Computed values

At the r2SCAN with HSE06's shift level, amorphous titanium niobium tantalum tellurium oxide (Ti0.32Nb0.26Ta0.11Te0.31O2.185) (remark: a learned potential made the glass) shows a calculated optical band gap (Tauc) of 3.66 eV and a refractive index (633 nm) of 2.241.
According to r2SCAN with HSE06's shift, amorphous tantalum niobium titanium silicon oxide (Ta0.4Nb0.3Ti0.23Si0.07O2.35) (remark: a learned potential made the glass) has a calculated optical band gap (Tauc) of 4.18 eV and a refractive index (633 nm) of 2.173.
At the r2SCAN with HSE06's shift level, a-Si35.4Al3.1O33.8N27.7 (remark: a learned potential made the glass) shows a calculated optical band gap (Tauc) of 5.07 eV and a refractive index (633 nm) of 1.745.
At the r2SCAN with HSE06's shift level, amorphous aluminum calcium phosphorus oxide (Al0.52Ca0.25P0.23O1.605) (remark: a learned potential made the glass) shows a calculated optical band gap (Tauc) of 6.35 eV and a refractive index (633 nm) of 1.615.
According to r2SCAN with HSE06's shift, amorphous niobium tantalum tellurium oxide (Nb0.35Ta0.07Te0.58O2.21) (remark: a learned potential made the glass) has a calculated optical band gap (Tauc) of 3.67 eV and a refractive index (633 nm) of 2.210.
At the r2SCAN with HSE06's shift level, amorphous titanium tantalum zirconium niobium oxide (Ti0.49Ta0.25Zr0.14Nb0.12O2.185) (remark: a learned potential made the glass) shows a calculated optical band gap (Tauc) of 4.17 eV and a refractive index (633 nm) of 2.287.
According to r2SCAN with HSE06's shift, amorphous silicon boron germanium oxide (Si0.57B0.37Ge0.06O1.815) (remark: a learned potential made the glass) has a calculated optical band gap (Tauc) of 7.26 eV and a refractive index (633 nm) of 1.466.
At the r2SCAN with HSE06's shift level, amorphous bismuth hafnium zirconium tellurium oxide (Bi0.25Hf0.06Zr0.05Te0.64O1.875) (remark: a learned potential made the glass) shows a calculated optical band gap (Tauc) of 3.63 eV and a refractive index (633 nm) of 2.177.
At the r2SCAN with HSE06's shift level, a-Al35.7Hf4.3Si3O34.8N22.2 (remark: a learned potential made the glass) shows a calculated optical band gap (Tauc) of 4.44 eV and a refractive index (633 nm) of 1.907.
According to r2SCAN with HSE06's shift, a-Hf-Al-Ti-O (cation ratio Hf:Al:Ti = 76:16:8) (remark: a learned potential made the glass) has a calculated optical band gap (Tauc) of 4.31 eV and a refractive index (633 nm) of 2.050.
At the r2SCAN with HSE06's shift level, amorphous Si31Al5Te64 oxide (remark: a learned potential made the glass) shows a calculated optical band gap (Tauc) of 3.65 eV and a refractive index (633 nm) of 1.968.
According to r2SCAN with HSE06's shift, a-Si33.5Al8.4O15.1N43 (remark: a learned potential made the glass) has a calculated optical band gap (Tauc) of 4.81 eV and a refractive index (633 nm) of 1.916.